First-principles data

* hexagonal WC (tungsten monocarbide) (P6̄m2, #187), Sᵢ migration, S on the C site with that C atom displaced, fastest direction, in the (001) plane, 1 bar each of H₂S and H₂, dilute limit, no compound formation: r2SCAN+rVV10 + harmonic transition-state theory on rescaled r2SCAN geometries and vibrations (remark: not checked against measurements; the small cell strains the saddle, raising its energy; a lower path may have been missed) log₁₀[Φ/(atoms m⁻¹ s⁻¹)] at 100 °C -118.4, log₁₀[Φ/(atoms m⁻¹ s⁻¹)] at 400 °C -56.9, log₁₀[Φ/(atoms m⁻¹ s⁻¹)] at 800 °C -28.3
* tetragonal HfSiO₄ (hafnium orthosilicate) (I4₁/amd, #141), vanadium-on-Hf substitution, charge -2, spin 3/2, about C2v symmetry, nucleus: Si with 4 O at 1.61 to 1.63 Å, 2.73 Å from the atom with the most spin: DD-PBE0 on HSE06 geometries (remark: the isotropic part lacks core polarization) isotropic ²⁹Si hyperfine parameter A_iso -1.59 MHz, b(²⁹Si) (A∥ = a + 2b) -0.69 MHz